Q: What does ωB97M-V//ωB97X-D3(BJ) give for the gas-phase dissociation NbCl5(NHMe2)⁺ (in loosely held pieces) → NbCl4(NHMe2) + Cl⁺ (remark: not checked against measurements)?
A: The dissociation energy at 0 K is 6.85 eV.

Q: What does optB88-vdW//rev-vdW-DF2 give for the reaction Al(N(CH3)2)3* → Al(N(CH3)2)2* + N(CH3)2* on Al/Sc-terminated Al3Sc(111) precovered with 7.9 Br per nm² (2.03 nm² cell) (remark: the same calculation in rev-vdW-DF2 missed its lab check on clean surfaces' barriers; the surface itself rearranges; the layer rearranges into a higher form than its reference, and a lower one may exist; only an estimate, as no saddle converged; it binds differently on the clean surface)?
A: The energy of the transition state less that on the clean surface, both relative to the gas is 2.69 eV.

Q: What does rev-vdW-DF2 give for the band of the free O-H stretch of hydrogen-bonded OH2 bonded to Mg (one mode per cell) at the reacting site before the step Mg-O-H* + Hf(NMe2)4 → Mg-O-Hf(NMe2)3* + HNMe2 (earlier: MgCp2 binds at O-H and loses Cp as CpH, then H2O replaces the grafted group's Cp with OH, releasing CpH) on α-cristobalite SiO₂(101) with a single-silanol density of 4.9 nm⁻² (lateral cell size 1.6 nm²) (remark: other bonds also changed, which the equation doesn't show)?
A: The mean length of the stretching bonds is 0.971 Å.

Q: What does rev-vdW-DF2 give for the reaction Hf(NH2)(Cp)* → Hf(NH2)* + (Cp)* on Hf/N-terminated HfN(100) (remark: this method missed its lab check; the saddle has no imaginary mode on a rigid slab; close to its periodic image, so may depend on the cell's size; DFT didn't follow the whole path)?
A: The activation barrier from the adsorbed reactant is 1.81 eV.

Task: estimate the HSE06 on r²SCAN geometries result for an In atom (bonded to 5 O and 1 H; to 5 O without the defect; 2.00 Å from the defect) at an O vacancy holding two H (charge +2; as one H on metal and a hydroxyl; the missing O was bonded to 2 In and 1 Zn; nearest metals Zn at 1.9 Å, In at 2.0 Å, In at 2.0 Å, In at 3.2 Å and Zn at 3.9 Å) in amorphous In-Zn oxide (In:Zn = 1:2) (remark: such values missed their lab check, which had only other elements; a learned potential made the glass).
Answer: quadrupole coupling C_Q of ¹¹⁵In 165 MHz

Task: estimate the r2SCAN meta-GGA result for Cu_Sc at the Al₃Sc(111)//Ti(0001) CSL interface (area per solute 0.87 nm², surface cell ratio 1:4, relative rotation 0°, residual Ti strain -1.6% / -1.6%) (remark: not checked against measurements; an idealized interface, with no sites tried inside the Ti; the conductor would break within itself first).
Answer: free-surface segregation energy from a substitutional site in bulk Al3Sc (negative if bound) (solute on the Ti fracture surface) 0.35 eV

Task: estimate the TASK result for interstitial H near the Al₂O₃/In₀.₅Ga₀.₅As(110) interface (8.0 Å into the In0.5Ga0.5As from interface 2, the lower (110) face of In0.5Ga0.5As against Al2O3, bonded to 1 As at charge +1, bonded to 1 Ga at charge -1) (remark: one site in one model; a metastable level in HSE06; the same calculation in HSE06 missed its lab check).
Answer: transition level above valence band of In0.5Ga0.5As (0/-1) 0.16 eV

Q: What does r2SCAN meta-GGA give for an O atom (bonded to 2 In and 1 Ga; 2.76 Å from the defect) at interstitial H (charge -1; as H on metal; nearest metals In at 1.8 Å, Ga at 1.9 Å, Ga at 2.6 Å, In at 2.7 Å and Ga at 3.2 Å) in In-Ga-O in the amorphous phase (In:Ga at. ratio 1:2) (remark: not checked against measurements; a learned potential made the glass; usually not the lowest form at this charge; without the cell's charged background, about 0.2 eV higher per unit of positive charge; with the core hole its sign may differ)?
A: The initial-state O 1s binding-energy shift (relative to its element's mean in the defect-free film) is -0.16 eV and the initial-state O 1s binding-energy shift (relative to the same atom without the defect) is 0.01 eV.

Task: estimate the PBEsol on HSE06 geometries result for an O vacancy with added H (charge +3; 1.2 Å into the amorphous HfO2 from the interface; nearest its centre are H at 0.0 Å, O at 1.0 Å and O at 1.8 Å) in a stack of a-HfO₂/a-Al₂O₃ stack (remark: atoms' shifts narrowly missed their lab check; one small model of the interface; includes a wider rearrangement of the stack; atoms move off their sites; the passivant doesn't stay bonded at the defect).
Answer: initial-state O 1s binding-energy shift caused by the defect (one atom 3.5 Å from the defect's centre, the higher in value of 2 sorts there) 0.61 eV, initial-state O 1s binding-energy shift caused by the defect (mean over 2 atoms 3.6 Å from the defect's centre, the lower in value of 2 sorts there) 0.27 eV and initial-state O 1s binding-energy shift caused by the defect (one atom 3.6 Å from the defect's centre, the higher in value of 2 sorts there) 0.44 eV

Task: estimate the r2SCAN meta-GGA result for an O atom (bonded to 4 In at 2.08 to 2.19 Å) in In-Zn-O in the amorphous phase (In:Zn at. ratio 2:1) (melt-quench model no. 8, without defects) (remark: such values missed their lab check; a learned potential made the glass).
Answer: quadrupole coupling C_Q of ¹⁷O -2.35 MHz and field-gradient asymmetry η 0.47

Task: estimate the HSE06 hybrid DFT result for oxygen vacancy with incorporated nitrogen near the interface between amorphous ZrO₂ and the amorphous SiO₂ beneath it (at a depth of 0.3 Å in amorphous ZrO₂ from interface 1) (remark: one site in one model; the passivant doesn't stay bonded at the defect).
Answer: net spin moment (charge state +5) 0.00 μB, length of the N atom's shortest bond, to O (charge state +5) 1.177 Å and intrinsic atomic orbital (IAO) charge of the N atom (charge state +5) 0.30 e

Q: What does r2SCAN meta-GGA give for Co on Y's site in cubic Y2O3 (Ia-3) (on the Y site with 6 O neighbours at a mean 2.28 Å, net spin 4 μB at charge 0 and 3 μB at charge -1)?
A: The mass-weighted displacement ΔQ between the charge states (0/-1) is 1.75 amu^½ Å and the largest displacement of an atom between the charge states (0/-1) is 0.23 Å.

Task: estimate the DD-r²SCAN result for a Sc dopant on a Si site neighboring a vanadium dopant on a Si site in 4H-SiC (kk configuration on Si sites, total magnetic moment 1 μ_B for q = -1 and 2 μ_B for q = -2) (remark: the pair isn't bound at some charges; such barriers missed their lab check, and real ones can be far lower).
Answer: classical capture barrier from the configuration-coordinate curves (electron capture at charge -1) 0.06 eV and Marcus capture barrier (electron capture at charge -1) 0.06 eV

Task: estimate the ωB97M-V//PBE0-D3(BJ) result for the gas-phase reaction [IrCl(CO)2]2 → 2 IrCl(CO)2 (remark: not checked against measurements).
Answer: dissociation enthalpy at 298 K 246.4 kJ/mol, Gibbs energy of reaction at 298 K and 1 bar 188 kJ/mol, Gibbs energy of reaction at 500 K and 1 bar 146 kJ/mol and Gibbs energy of reaction at 700 K and 1 bar 105 kJ/mol

Q: What does ωB97X-D3(BJ) give for the transition state of the gas-phase ligand exchange Ti(CH3)2Cp2 + AlH3 → TiH(CH3)2Cp + AlH2Cp (step 2 of 2 along the singlet reaction coordinate)?
A: The Al-C distance (bond that the reaction forms) is 2.11 Å and the Al-C Mayer bond order (bond that the reaction forms) is 0.86.

Q: What does HSE06 ΔSCF on r²SCAN geometries give for Mg_{In}–O_{P} in ZB InP (charge 0, atom: P with 3 In at 2.53 to 2.56 Å and 1 Mg at 2.57 Å, 2.6 Å from the defect) (remark: such values missed their lab check, which had only other elements; one k-point can split like atoms by about 0.3 eV)?
A: The core-level P 2p binding-energy shift (relative to the perfect crystal) is -0.38 eV.

Task: estimate the PBEsol + Kubo-Greenwood result for rhenium atoms randomly occupying rhodium lattice sites in cubic Rh (Fm3̄m, #225) (defect-to-lattice-site ratio 2.9:100, frozen ions, orientationally averaged).
Answer: residual resistivity 5.1 μΩ cm and residual resistivity per defect concentration 1.8 μΩ cm per % of sites

Q: What does rev-vdW-DF2 give for CH₃N(CH₂)CH₂CH₂N* on Al-terminated Ni₂Al₃(101̄1)?
A: The net Bader charge on the adsorbate is -2.57 e, the work function change on adsorption (one adsorbate per 1.21 nm²) is -0.77 eV and the highest harmonic wavenumber of the adsorbate is 3006 cm-1.

Q: What does ωB97M-V/C-PCM//B3LYP-D4 give for the breaking of the Si-N bond of the SiN_x model cluster SiH(OH)₂-NHSiH₃ by the HF/H₃O⁺ pair in water (extra explicit H2O: 3, etchant: 1 mol/L, preassociated, mechanism: associative) (remark: this method missed its lab check; ωB97M-V's Si-N barriers are far below those from measured etch rates)?
A: The Gibbs energy barrier at 25 °C (largest rise from the reactants or any minimum reached first) is 17.7 kJ/mol and the log10 of the Eyring rate per bond in s⁻¹ (25 °C, 1 mol/L of preassociated etchant) is 9.7.

Q: What does ωB97M-V/SMD//B3LYP-D4 give for OH⁻-mediated Ge–Ge scission of Ge(SiH₃)₂(OH)-GeH₃ (a cluster representing SiGe) in aqueous medium (associative attack at 1 molar etchant, with 3 more water molecules included explicitly) (remark: this method missed its lab check; ωB97M-V's barriers for Ge and SiGe are far above those from measured etch rates)?
A: The gas-phase electronic part of the Gibbs energy barrier at 25 °C is -41.8 kJ/mol, the continuum solvation part of the Gibbs energy barrier at 25 °C is 75.5 kJ/mol and the zero-point part of the Gibbs energy barrier at 25 °C is -2.9 kJ/mol.

Q: What does r²SCAN+rVV10 give for a surface Ge atom (bonded to 2 Ge, and to N of the adsorbate; 0.7 Å below the adsorbate-free surface's top heavy atom) beside reacted NH (inserted into a surface Ge-Ge bond) on unpassivated germanium (100) in the p(2×2) tilted-dimer structure (θ = 0.78 nm⁻²) (remark: other products may be lower)?
A: The shortest bond length Ge-Ge is 2.43 Å, the longest bond length Ge-Ge is 2.44 Å and the bond length Ge-N (to the adsorbate) is 1.81 Å.

Task: estimate the HSE06 + transition-state theory with a kT/h prefactor result for O vacancy near the amorphous La₂O₃/amorphous HfO₂ interface (0.5 Å into the amorphous HfO2 from interface 1, total charge 0, reaction: the O vacancy + H2 → 2 H on its cations) (remark: one path at one site in one model; may include a change elsewhere in the stack; a lower spin state wasn't relaxed; not checked against measurements).
Answer: log10 of the zero-point-corrected reverse rate per second (at 125 °C) -31.4 and log10 of the zero-point-corrected reverse rate per second (at 400 °C) -13.0

Q: What does HSE06 hybrid DFT give for Co on Ti's site in anatase TiO2 (I41/amd) (net spin 4 μB at charge -1 and 3 μB at charge -2) (remark: such barriers missed their lab check, and real ones can be far lower)?
A: The classical capture barrier from the configuration-coordinate curves (electron capture at charge -1) is 0.08 eV and the Marcus capture barrier (electron capture at charge -1) is 0.07 eV.

Task: estimate the PW6B95-D3(BJ)//ωB97X-D3(BJ) result for the gas-phase abstraction Rh(EtCp)(chd) + Br → Rh(cyclo[C(CH2CH2)CHCHCHCH])(chd) + HBr (chd: 1,3-cyclohexadiene) (remark: the same calculation in ωB97M-V missed its lab check on transition metals' reaction enthalpies).
Answer: reaction enthalpy at 298 K 57.3 kJ/mol